| formula | case | theory | remark | result |
|---|---|---|---|---|
| gaseous MoH(EtCp)2(OH) | - | ωB97X-D3(BJ) | - | dipole moment 1.63 D |
| Pca2_1 Hf0.5Zr0.5O2 (001) slab in vacuum (6 cation layers) | polar axis c, Hf and Zr in alternate planes, 1×2 cell, with 2 × (OH⁻ added on the positive face and H⁺ added on the negative face), doped with 2 Sc for Hf and 1 O vacancy per 53 Å² cell, dopants in the outermost cation layer at the polarization's positive face | PBEsol on r2SCAN+rVV10 geometries | not checked against measurements; includes a lasting rearrangement of the host; sensitive to the arrangement of H | change on doping in the vacuum-level step (polarization's positive face minus polarization's negative face) 0.29 eV |